First-principles data

Calculations on an adlayer of atomic C on Si-terminated Mo5Si3(110) (1.01 nm² cell) with r2SCAN+rVV10//rev-vdW-DF2 (remark: not checked against measurements) yield an average formation energy per adsorbed species at 1.0 per square nanometre, relative to CH<sub>4</sub> and H<sub>2</sub> in the gas phase of 2.29 eV.
Calculations on polar orthorhombic (Pca21) Hf0.5Zr0.5O2 with Mg on 3.12% of the cation sites and compensating vacancies on 1.56% of the O sites ((111) film at +2% biaxial strain, one quasi-random Zr16Hf15MgO63 cell, uniform polarization reversal with the polar and spacer layers swapping roles) with r2SCAN+rVV10 (remark: not checked against measurements; another path to the same state is lower) yield an energy barrier to polarisation reversal, ΔE<sub>b</sub> of 68.6 meV per formula unit.
Calculations on SiHI<sub>2</sub> on Si-terminated tetragonal MoSi<sub>2</sub>(112) with rev-vdW-DF2 (remark: some starts fell apart, so it may be short-lived) yield a net Bader charge of the adsorbate of -0.19 e, a ΔΦ (after minus before adsorption) at one adsorbate per 1.24 nm² of 0.21 eV and a highest harmonic vibrational frequency of the adsorbate of 2118 1/cm.
Calculations on the fluorine-vacancy pair (F<sub>O</sub>–v<sub>Si</sub>) in quartz (SiO<sub>2</sub>) (space group P3<sub>2</sub>21, no. 154) (charge -2, spin 1/2, about C1 symmetry, nucleus: Si with 4 O at 1.61 to 1.62 Å, 4.23 Å from the atom with the most spin) with r2SCAN on HSE06 geometries (remark: HSE06, which gave the structure, may spread the hole too far) yield a spin-up minus spin-down electron count in the atom's Voronoi cell of 0.002 electrons.
Calculations on a Ga atom (neighbours O at 1.78, 1.80, 1.91 and 1.93 Å; nearest metal Ga at 2.95 Å; 4.72 Å from the defect) at an O vacancy (charge +1; the missing O was bonded to 1 In and 2 Ga; nearest metals Ga at 1.7 Å, In at 2.1 Å, Ga at 2.6 Å, Ga at 2.6 Å and Ga at 3.4 Å) in amorphous In-Ga-Zn oxide (In:Ga:Zn = 2:3:1) with LAK on r2SCAN geometries (remark: not checked against measurements; a learned potential made the glass; the isotropic part lacks core polarization; this form is never the stable one in HSE06) yield a ⁶⁹Ga isotropic hyperfine coupling constant of 71.8 MHz, a ⁶⁹Ga hyperfine tensor principal component with the smallest absolute value of 68.3 MHz, a ⁶⁹Ga hyperfine principal value (intermediate in magnitude) of 68.7 MHz and a principal ⁶⁹Ga hyperfine coupling constant of largest magnitude of 78.3 MHz.
Calculations on ZrO<sub>2</sub> in the monoclinic P21/c phase with cation-site fractions of 3.12% Al and 3.12% Gd and a compensating O-site vacancy fraction of 1.56% (fully relaxed Zr<sub>30</sub>AlGdO<sub>63</sub> supercell, one special quasi-random structure) with r2SCAN+rVV10 yield an O effective coordination number of 3.4 and a mean bond distance of O to its bonded neighbours of 2.133 Å.
With optB88-vdW//r2SCAN+rVV10, we obtain for the reaction Hf(OtBu)4 → C16H35HfO4* + H* (by C-H scission; Hf(OtBu)4 = tetrakis(tert-butoxo)hafnium) at a full inhibitor layer of butylphosphonic acid (bound by BuPO3H2 → PC4H10O3* + ½ H2; 5.4 per nm²), less one molecule per cell, on clean Cu(111) surface (1.48 nm² supercell) (remark: not checked against measurements; a surface atom is drawn up, over an unknown barrier; from a constrained structure, not a true saddle; the inhibitors move aside, over an unknown barrier; the reference layer relaxed to a lower form) an E<sub>TS</sub> relative to the separated reactants of 2.13 eV, an activation energy from the adsorbed state of 3.24 eV and an increase in TS energy caused by the inhibitor, relative to the uninhibited surface, each at its best site of 1.98 eV.
With DFT-r2SCAN, we obtain for diffusion of the Si vacancy along the coincidence interface of C54 TiSi2(001) with Ti-terminated TiN(111) (supercell of 7:19 surface unit cells, 4.2° in-plane rotation, -3.1% and -3.6% strain applied to TiN, indexed with a < b < c) (remark: this method missed its lab check; an idealized interface; the host has moments that may be an artifact; not relaxed in its magnetic state; the interface was relaxed in a higher electronic state) a point-defect segregation energy from bulk TiSi<sub>2</sub> (negative if exothermic) of -1.85 eV.
Calculations on the gas-phase dissociative ionization e⁻ + GaMe2(iPr) → GaMe(iPr)⁺ + CH3 + 2 e⁻ with ωB97M-V//ωB97X-D3(BJ) (remark: not checked against measurements) yield a thermodynamic energy threshold E<sub>thr</sub> at 0 K of 8.97 eV.
With RPBE, we obtain for the bcc W(110)/TaN(111)/bcc W(110) junction with 7 atomic layers of Ta-terminated rock-salt TaN (bottom-up layer order, 6:5:6 surface meshes in the common cell, largest strain 1.3%, in-plane misorientation of close-packed rows 19° between layers 1 and 2 and 19° between layers 2 and 3) (remark: the same calculation in r2SCAN missed its lab check; an idealized interface) an adhesion energy per unit area at the upper W/TaN interface of 4.85 J/m2.
Calculations on Ru/NiSi(010) (thin melt-quenched Ru on a substrate of MnP type) (areal atomic density of layer 30 nm⁻², 2 samples averaged, 114 Å² periodic surface cell) with PBEsol + Boltzmann transport (remark: the same calculation in r2SCAN missed its lab check on pure metals; a learned potential made the layer; so thin a layer can crystallize, which makes the result depend on the cell) yield a surface diffuseness 1 − p (0 = fully specular) of 0.835, a surface-scattering contribution to the resistivity–thickness product per surface, thick-film limit, averaged over current directions of 18.15 μΩ cm nm, an excess resistivity × film thickness per surface, thick-film limit, for current flow along [100] of 13.61 μΩ cm nm and an excess resistivity × film thickness per surface, thick-film limit, for current flow along [001] of 22.67 μΩ cm nm.
With DFT (LDA), we obtain for vacancy-compensated La-doped Pca2₁ ZrO<sub>2</sub> (La on 6.25% of cation sites, vacancies on 1.56% of O sites) with the dopants filling adjacent cation planes normal to b in turn (variable-cell relaxation to zero stress, Zr<sub>30</sub>La<sub>2</sub>O<sub>63</sub> supercell) (remark: not checked against measurements) a VRH bulk modulus of 212 GPa and a shear modulus (Voigt–Reuss–Hill average) of 98 GPa.
Calculations on the Lu vacancy on the Lu-terminated C15-Al<sub>2</sub>Lu(100) surface (lowest-energy termination, no surface reconstruction) with DFT-r2SCAN (remark: not checked against measurements; a lower path may exist; uses lower magnetic states in which it wasn't relaxed; this ideal face wouldn't be stable in equilibrium) yield a Vineyard attempt frequency (along the faster of two perpendicular surface axes) of 25 THz and a magnitude of the saddle's imaginary frequency (along the faster of two perpendicular surface axes) of 0.5 THz.
With DD-RSH-CAM, we obtain for H on Se's site in As2Se3 (space group C2/m) (on the 4i site with 3 As neighbours at a mean 2.64 Å) a nearest-neighbour H–As distance, charge state +1 of 1.54 Å, an off-center distance of the H dopant, charge state +1 of 1.02 Å, a nearest-neighbour H–As distance, charge state -1 of 1.54 Å and an off-center distance of the H dopant, charge state -1 of 1.10 Å.
Calculations on SiH2Cl2 adsorbed on fluorinated wurtzite ZnO(10-10), with 11.9 F per nm² (coverage 0.75 per nm², intact) with r2SCAN+rVV10 (remark: the surface is metastable, as it has a lower form; at best metastable, as a reacted form is lower in r2SCAN+rVV10) yield a minimum nonbonded Cl(ads)···Zn(surf) distance of 3.16 Å, a largest change in Si-Cl bond length on adsorption of 0.019 Å and a largest change in Si-H bond length on adsorption of -0.004 Å.
With ωB97M-V//ωB97X-D3(BJ), we obtain for gaseous Cu(dmap)2 (name: bis(1-dimethylamino-2-propoxo)copper) a Cu 3d character of the vertically ionized orbital of 37 %, an O 2p character of the vertically ionized orbital of 28 %, a N 2p character of the vertically ionized orbital of 22 %, a H 1s character of the vertically ionized orbital of 5 % and a r.m.s. radius of the orbital that loses an electron on vertical ionisation of 1.9 Å.
With HISS, we obtain for interstitial F in amorphous InGaZnO4 of low density (4.75 g/cm³) (at a site where it rests at charge -1 as a fluoride ion, with F bonded to Zn at 1.94 Å, Zn at 2.05 Å, Fermi level at the conduction band minimum, against ½F2) (remark: a learned potential made the glass; not checked against measurements; one site in one model) a formation energy at charge -1 of -3.64 eV.
Calculations on polar orthorhombic (Pca21) Hf0.5Zr0.5O2 with Ca on 6.25% of the cation sites and compensating vacancies on 3.12% of the O sites ((001) film at 0% biaxial strain, one quasi-random Hf15Zr15Ca2O62 cell) with DFT (LDA) (remark: not checked against measurements) yield an average clamped static dielectric constant of 22.8, an ε<sub>zz</sub>^S (static, z along the film normal) of 25.1, an orientationally averaged ε<sub>∞</sub> of 5.18, a static dielectric constant along the long a axis at fixed strain of 19.9, a b-axis static k value at fixed strain of 23.5 and an ε<sub>33</sub>^S (static, polar axis c) of 25.1.
Calculations on Ru(acac)3 adsorbed on Mo(110), with half a layer of O in threefold hollows (2×1) (coverage 0.55 per nm², intact) with rev-vdW-DF2 (remark: partly dissociated, with a bond stretched by over 18%) yield a shortest bond length between an Ru atom of the adsorbate and an O atom of the surface of 2.08 Å.
With rev-vdW-DF2//r2SCAN+rVV10, we obtain for the etch step *AuCl + *Cl → AuCl2(g) (the Au is an adatom, and takes Cl from the terrace) on Au(111) with a terrace Cl coverage of 3.4 nm⁻² (1.16 nm² surface cell) (remark: not checked against measurements) a reaction energy to the adsorbed products, before desorption of -0.60 eV and a ΔE<sub>r</sub> to the lowest-energy adsorbed product found of -0.67 eV.
Calculations on a Ga atom (neighbours O at 1.79, 1.83, 1.85 and 1.89 Å; nearest metal Zn at 3.06 Å) in amorphous 2:1:1 indium-gallium-zinc oxide (defect-free, melt-quenched sample 5) with DFT-r2SCAN (remark: not checked against measurements; a learned potential made the glass) yield an initial-state Ga 1s core-level binding energy shift relative to the Ga average in the defect-free film of -0.30 eV.
Calculations on Al interstitial in a-Na<sub>2</sub>Si<sub>2</sub>O<sub>5</sub> (+1 charge state, Fermi level at the middle of the gap, averaged over supercells using the most stable site in each) with PBEsol on r2SCAN geometries (remark: not checked against measurements; a learned potential made the glass; charge or spin leaves the guest in some cells) yield a solution energy with bulk aluminum as the reference state of -1.34 eV and a solution energy relative to a free Al atom of -5.15 eV.
Calculations on loss of H from the side group of cyclo[C(CH(CH<sub>3</sub>)<sub>2</sub>)CHCHC(CH<sub>2</sub>)CHCH]* to the surface, giving cyclo[C(C(CH<sub>3</sub>)<sub>2</sub>)CHCHC(CH<sub>2</sub>)CHCH]* + H*, on Ru(0001) with harmonic transition-state theory on optB88-vdW//rev-vdW-DF2 (remark: the same calculation in rev-vdW-DF2 missed its lab check on barriers) yield a log10(k<sub>f</sub>/s⁻¹) at 200 °C of 7.7, a log10(k<sub>f</sub>/s⁻¹) at 300 °C of 8.6, a log10(k<sub>f</sub>/s⁻¹) at 400 °C of 9.2 and a log10(k<sub>rev</sub>/s⁻¹) at 300 °C, per site at unit coverages of 6.8.
With rev-vdW-DF2, we obtain for the Sc-terminated ScSi(010) slab with Al substituted at one Sc site 4.8 Å below the surface (axes c < a < b) (remark: run without spin, though it may be magnetic) a signed vertical distance of Al above the clean slab's top atoms of -4.73 Å, a displacement Δr of Al from its nominal lattice site of 0.09 Å, a nearest-neighbor Al–Si distance of 2.65 Å, a net Bader charge of Al of 1.15 e and a maximum host-atom displacement of 0.06 Å.